| Compound | Space group | Theory | Result |
|---|---|---|---|
| TiBeB | P-6m2 | anisotropic Eliashberg theory in PBEsol | critical temperature within the anisotropic Migdal–Eliashberg formalism 0.1 K |
| RbYO2 | P6_3/mmc | r2SCAN | optical dielectric constant calculated with r2SCAN 3.47 |
| Rh5Cd2In37 | P422 | r2SCAN | volumetric mass density 7.62 g/cm^3; E_compound − E_competing phases 45 meV/atom; crystal binding energy relative to isolated atoms 2.82 eV atom⁻¹; electronic DOS g(E_F) 0.42 per eV per atom |
| Be5Sb2Br4 | P31m | HSE06 | computed VBM–CBM gap 3.0 eV |
| C49 HfSi2 | Cmcm | phonons alone in r2SCAN, at 300 K | electron MFP at 300 K 14.2 nm |
| TcCoAlSi | F-43m | PBEsol | atomic volume 12 A^3/atom |
| YRhSi2 | Immm | r2SCAN | root mean square Fermi velocity 4.99 10⁵ m/s |
| Li3B2H | Cmcm | PBE | volumetric mass density 1.16 g/cm^3; E_compound − E_competing phases 117 meV/atom; crystal binding energy relative to isolated atoms 3.40 eV atom⁻¹; electronic DOS g(E_F) 0.06 per eV per atom |